1. Hg3BeSTe3 (R3m): DFT (r2SCAN) calculated energy gap 0.00 eV
2. C18H12Br4 (P-1): HSE06+D3(BJ) calculated direct gap Eg,dir 2.083 eV, orientationally averaged effective hole mass (harmonic average) 0.592 mₑ
3. PbTiGeO5 (C2/c): DFT (PBEsol) orientationally averaged effective hole mass (harmonic average) 0.796 mₑ
4. GaB5P6 (P3m1), +3% biaxial strain in the (10-10) plane, other dimensions held: DFT (PBEsol) calculated energy gap 0.00 eV
5. ScSbTe (P4/nmm): r2SCAN+SOC formation enthalpy -0.98 eV atom⁻¹
6. Ni7Zn3 (C2/m): DFT (LDA) (remark: doubtful: it includes the strain energy of another functional's geometry) formation enthalpy -0.19 eV atom⁻¹
7. Nb2Ni (I4/mcm): PET-OMat-S (machine-learned potential) C44 59.11 GPa, Poisson's ratio from the Hill-averaged bulk and shear moduli 0.358, speed of sound (longitudinal, polycrystalline) 5.548 km s⁻¹, polycrystalline shear wave velocity 2.609 km s⁻¹, Debye temperature from elastic constants 348.6 K
8. C8H4Cr2Se8P2 (Cmce): hybrid DFT (HSE06) (remark: doubtful: it includes the strain energy of another functional's geometry) formation enthalpy 0.76 eV atom⁻¹
9. CsRbPdGe2 (P-6m2): DFT (PBEsol) K0 18 GPa
10. tantalum (Ta) (Cccm): DFT (PBEsol) DOS within ~0.2 eV of EF 0.830 states/eV per atom, Voigt–Reuss–Hill shear modulus 65.95 GPa, Young's modulus E in the Hill approximation 178.6 GPa, Poisson's ratio from the Hill-averaged bulk and shear moduli 0.354, speed of sound (longitudinal, polycrystalline) 4.191 km s⁻¹, polycrystalline shear wave velocity 1.991 km s⁻¹; vs expt.: Ta (Im-3m): Young's modulus = 186 GPa (bulk), transverse speed of sound = 2036 m/s (293 K); Ta (bcc, Im-3m): shear modulus = 69.2 GPa, Poisson's ratio = 0.35 (soft annealed); Ta (cubic, Im-3m): longitudinal speed of sound = 4.158 km/s (0 K)
11. LaSiBi2 (P4/mmm), on the lattice of LaGeBi2: DFT (r2SCAN) average nearest-neighbour interatomic distance 3.358 angstrom, average distance from the Si site to its 12 nearest neighbors 3.425 angstrom
12. In6N5As (P31m): DFT (PBEsol) K0 115 GPa
13. TaNb2Ni2Al7 (Cm): MACE-MPA-0 (machine-learned potential) atomic volume 15.1 Å^3/atom
14. B13N2 (R-3m): DFT (PBEsol) DOS within ~0.4 eV of EF 0.178 states/eV per atom
15. ordered In0.25Al0.75S (P6_3mc), +3% biaxial strain in the (0001) plane, other dimensions held: rev-vdW-DF2 calculated direct gap Eg,dir 1.539 eV
16. Mn6FeInO2 (Fm-3m), -2.4% biaxial strain in the (001) plane: hybrid DFT (HSE06) max. atomic spin moment ms 4.098 μB
17. Mg2ZnSe2Te (I-4m2): SevenNet-0 (machine-learned potential) C44 21.46 GPa, Poisson's ratio from the Hill-averaged bulk and shear moduli 0.331, speed of sound (longitudinal, polycrystalline) 4.136 km s⁻¹, polycrystalline shear wave velocity 2.077 km s⁻¹, Debye temperature from elastic constants 228.4 K
18. Hf2OCl5 (I4/mmm), +1% biaxial strain in the (001) plane: DFT (PBEsol) DOS within ~0.2 eV of EF 0.321 states/eV per atom, strain energy 2.435 meV atom⁻¹, direction-averaged in-plane stress σip (positive for tension) 1.517 GPa
19. C32H34N2O2Te2 (P-1): r2SCAN+rVV10 atomic volume 9.2 Å^3/atom
20. LaPdInGa2 (Imm2): PET-OMat-S (machine-learned potential) Voigt–Reuss–Hill shear modulus 26.99 GPa, Young's modulus E in the Hill approximation 72.21 GPa, Poisson's ratio from the Hill-averaged bulk and shear moduli 0.337, speed of sound (longitudinal, polycrystalline) 3.829 km s⁻¹, polycrystalline shear wave velocity 1.897 km s⁻¹, Debye temperature from elastic constants 225.8 K
21. TiSn2PtS8 (Cm): SCAN+rVV10 (remark: doubtful: it includes the strain energy of another functional's geometry) formation enthalpy -0.76 eV atom⁻¹
22. V4CuNi3 (Fmm2), +0.75% biaxial strain in the (001) plane: PET-OMAD-S (machine-learned potential) strain energy 1.405 meV atom⁻¹, direction-averaged in-plane stress σip (positive for tension) 2.584 GPa
23. BeHg3S2Te2 (R3m), on the lattice of BeCd3S2Te2: SG4 C44 7.95 GPa, Poisson's ratio from the Hill-averaged bulk and shear moduli 0.393, speed of sound (longitudinal, polycrystalline) 3.149 km s⁻¹, polycrystalline shear wave velocity 1.322 km s⁻¹, Debye temperature from elastic constants 149.8 K
24. Pt2PbSn (Fdd2): hybrid DFT (HSE06) formation enthalpy -0.54 eV atom⁻¹
25. NbPtSTe3 (P3m1): optPBE-vdW DOS within ~0.2 eV of EF 0.768 states/eV per atom
26. CaSnC2O6 (R-3): TM optical absorption threshold at 10 per micron 3.650 eV, reflectivity at 589 nm 12.11 %, refractive index at 589 nm 2.068, absorption index k at 589 nm 0.000, refractive index at 193 nm 2.200, absorption index k at 193 nm 0.777
27. La2Pd3CuGa4 (P-4m2), -0.8% uniaxial strain along [100]: DFT (r2SCAN) uniaxial stress (+ tensile, − compressive) -0.737 GPa
28. Sr5O4Se (C2/m): hybrid DFT (HSE06) average distance from the O site to its 6 nearest neighbors 2.671 angstrom
29. Ni2CuAl5 (Imm2): SevenNet-l3i5 (machine-learned potential) atomic volume 13.4 Å^3/atom
30. CaPbCl4 (C2/m): DD-RSH-CAM calculated direct gap Eg,dir 5.928 eV
31. Zn7Se6Te (R3m): SevenNet-l3i5 (machine-learned potential) atomic volume 24.5 Å^3/atom
32. SrCd2Au2Al2 (R-3m): DFT (PBEsol) K0 69 GPa